Calculated properties

Calculations on Ta4ZnGeC2 in P-6m2 with PET-OMAD-S (machine-learned potential) yield an elastic constant C44 of 124.2 GPa, a Poisson's ratio (Hill average) of 0.286, a longitudinal speed of sound in a polycrystal of 4.810 km/s, a transverse speed of sound in a polycrystal of 2.631 km/s and an elastic Debye temperature of 363.1 K.

Measurements on SiO2 (amorphous) find a Poisson's ratio of 0.17, a longitudinal speed of sound of 5968 m/s (293 K, fused silica), a transverse speed of sound of 3.75 km/s (approximate) and a Debye temperature of 494 K (from elastic constants, Spectrosil fused silica, sound velocities). With r²SCAN, we obtain for β-cristobalite silica in I-42d, No. 122 an elastic constant C44 of 24.56 GPa, a highest zone-centre vibration of the computed cell of 1137 cm⁻¹, a Poisson's ratio (Hill average) of 0.034, a longitudinal speed of sound in a polycrystal of 5.526 km/s, a transverse speed of sound in a polycrystal of 3.838 km/s and an elastic Debye temperature of 503.6 K.

With PET-OMAD-S (machine-learned potential), we obtain for ZnSnTe2 in R-3m, No. 166 an elastic constant C44 of 28.09 GPa, a Poisson's ratio (Hill average) of 0.304, a longitudinal speed of sound in a polycrystal of 3.413 km/s, a transverse speed of sound in a polycrystal of 1.810 km/s and an elastic Debye temperature of 202.2 K.

Calculations on Pd3Al in P6_3/mmc, No. 194 with EAM (force field) yield an elastic constant C44 of 27.52 GPa, a Poisson's ratio (Hill average) of 0.375, a longitudinal speed of sound in a polycrystal of 4.604 km/s, a transverse speed of sound in a polycrystal of 2.058 km/s and an elastic Debye temperature of 278.5 K.

Calculations on MgYNiCu in F-43m, No. 216 with GGA-PBEsol yield an elastic constant C44 of 29.00 GPa, a Drude plasma energy (mean over directions) of 5.537 eV, a resistivity times mean free path, ρλ (mean over directions) of 9.451 10⁻¹⁶ Ω m², a Poisson's ratio (Hill average) of 0.348, a longitudinal speed of sound in a polycrystal of 4.624 km/s and a transverse speed of sound in a polycrystal of 2.233 km/s.

With SevenNet-l3i5 (machine-learned potential), we obtain for YNi2Zn4 in I4/mmm, No. 139 an elastic constant C44 of 27.08 GPa, a Poisson's ratio (Hill average) of 0.350, a longitudinal speed of sound in a polycrystal of 4.413 km/s, a transverse speed of sound in a polycrystal of 2.118 km/s and an elastic Debye temperature of 287.7 K.

With PET-OMat-S (machine-learned potential), we obtain for RbNaLi2S2 in P4mm, No. 99 an elastic constant C44 of 7.32 GPa, a Poisson's ratio (Hill average) of 0.268, a longitudinal speed of sound in a polycrystal of 4.192 km/s, a transverse speed of sound in a polycrystal of 2.359 km/s and an elastic Debye temperature of 277.4 K.

Calculations on AgY2AsTe2 in I-4m2, No. 119 with PET-MAD-S 1.6 (machine-learned potential) yield an elastic constant C44 of 7.51 GPa, a Poisson's ratio (Hill average) of 0.426, a longitudinal speed of sound in a polycrystal of 3.272 km/s, a transverse speed of sound in a polycrystal of 1.172 km/s and an elastic Debye temperature of 120.4 K.

Calculations on YPt2Zn in P4/mmm, No. 123 with PET-OMat-S (machine-learned potential) yield an elastic constant C44 of 27.36 GPa, a Poisson's ratio (Hill average) of 0.402, a longitudinal speed of sound in a polycrystal of 3.545 km/s, a transverse speed of sound in a polycrystal of 1.437 km/s and an elastic Debye temperature of 185.1 K.

Calculations on W2TiAl in P4_2/mmc, No. 131 with PET-OMAD-S (machine-learned potential) yield an elastic constant C44 of 77.67 GPa, a Poisson's ratio (Hill average) of 0.301, a longitudinal speed of sound in a polycrystal of 5.108 km/s, a transverse speed of sound in a polycrystal of 2.727 km/s and an elastic Debye temperature of 365.2 K.

Calculations on Na2SrSnCl6 in R3 with PET-OMAD-S (machine-learned potential) yield an elastic constant C44 of 9.76 GPa, a Poisson's ratio (Hill average) of 0.347, a longitudinal speed of sound in a polycrystal of 3.407 km/s, a transverse speed of sound in a polycrystal of 1.649 km/s and an elastic Debye temperature of 182.1 K.

With GGA-PBEsol, we obtain for MgZn3S3Te in P3m1 an elastic constant C44 of 16.54 GPa, a Poisson's ratio (Hill average) of 0.335, a longitudinal speed of sound in a polycrystal of 4.709 km/s, a transverse speed of sound in a polycrystal of 2.348 km/s and an elastic Debye temperature of 279.6 K.

With MACE-MPA-0 (machine-learned potential), we obtain for TiNbWN3 in P-6, No. 174 an elastic constant C44 of 112.3 GPa, a Poisson's ratio (Hill average) of 0.320, a longitudinal speed of sound in a polycrystal of 7.432 km/s, a transverse speed of sound in a polycrystal of 3.827 km/s and an elastic Debye temperature of 589.9 K.

With PET-OMAD-S (machine-learned potential), we obtain for ZrVInC in P-3m1, No. 164 an elastic constant C44 of 79.15 GPa, a Poisson's ratio (Hill average) of 0.245, a longitudinal speed of sound in a polycrystal of 5.619 km/s, a transverse speed of sound in a polycrystal of 3.264 km/s and an elastic Debye temperature of 433.3 K.

Calculations on FrRbK2OBr2 in I4mm, No. 107 with PET-MAD-S 1.6 (machine-learned potential) yield an elastic constant C44 of 4.95 GPa, a Poisson's ratio (Hill average) of 0.259, a longitudinal speed of sound in a polycrystal of 2.424 km/s, a transverse speed of sound in a polycrystal of 1.382 km/s and an elastic Debye temperature of 138.2 K.

With SevenNet-l3i5 (machine-learned potential), we obtain for W2Co3Cu in R-3m, No. 166 an elastic constant C44 of 114.2 GPa, a Poisson's ratio (Hill average) of 0.304, a longitudinal speed of sound in a polycrystal of 5.788 km/s, a transverse speed of sound in a polycrystal of 3.070 km/s and an elastic Debye temperature of 441.0 K.

With PET-MAD-S 1.6 (machine-learned potential), we obtain for In2C3N6 in R32, No. 155 an elastic constant C44 of 16.76 GPa, a highest zone-centre vibration of the computed cell of 2096 cm⁻¹, a Poisson's ratio (Hill average) of 0.367, a longitudinal speed of sound in a polycrystal of 5.508 km/s, a transverse speed of sound in a polycrystal of 2.523 km/s and an elastic Debye temperature of 348.5 K.

With SevenNet-0 (machine-learned potential), we obtain for K2BiO3F in I4mm, No. 107 an elastic constant C44 of 16.50 GPa, a Poisson's ratio (Hill average) of 0.266, a longitudinal speed of sound in a polycrystal of 4.062 km/s, a transverse speed of sound in a polycrystal of 2.295 km/s and an elastic Debye temperature of 290.6 K.

Calculations on CsCuS in P6_3/mmc, No. 194 with PET-OMAD-S (machine-learned potential) yield an elastic constant C44 of 23.06 GPa, a Poisson's ratio (Hill average) of 0.231, a longitudinal speed of sound in a polycrystal of 4.023 km/s, a transverse speed of sound in a polycrystal of 2.381 km/s and an elastic Debye temperature of 271.4 K.

With MACE-MPA-0 (machine-learned potential), we obtain for Zn6HgSe3Te4 in R3m, No. 160 an elastic constant C44 of 16.65 GPa, a Poisson's ratio (Hill average) of 0.317, a longitudinal speed of sound in a polycrystal of 3.563 km/s, a transverse speed of sound in a polycrystal of 1.843 km/s and an elastic Debye temperature of 201.9 K.

With SevenNet-0 (machine-learned potential), we obtain for Ca2InIO6 in R3, No. 146 an elastic constant C44 of 23.54 GPa, a Poisson's ratio (Hill average) of 0.327, a longitudinal speed of sound in a polycrystal of 4.613 km/s, a transverse speed of sound in a polycrystal of 2.341 km/s and an elastic Debye temperature of 311.6 K.

With GGA-PBEsol, we obtain for MgTiRhTl in F-43m, No. 216 an elastic constant C44 of 48.84 GPa and a Poisson's ratio (Hill average) of 0.424.

Calculations on TiPdSi in P6_3mc, No. 186 with PET-OMat-S (machine-learned potential) yield an elastic constant C44 of 61.19 GPa, a Poisson's ratio (Hill average) of 0.331, a longitudinal speed of sound in a polycrystal of 5.727 km/s, a transverse speed of sound in a polycrystal of 2.876 km/s and an elastic Debye temperature of 386.1 K.

With MACE-MPA-0 (machine-learned potential), we obtain for MgTlO6I in P312, No. 149 an elastic constant C44 of 33.41 GPa, a Poisson's ratio (Hill average) of 0.314, a longitudinal speed of sound in a polycrystal of 5.049 km/s, a transverse speed of sound in a polycrystal of 2.630 km/s and an elastic Debye temperature of 375.0 K.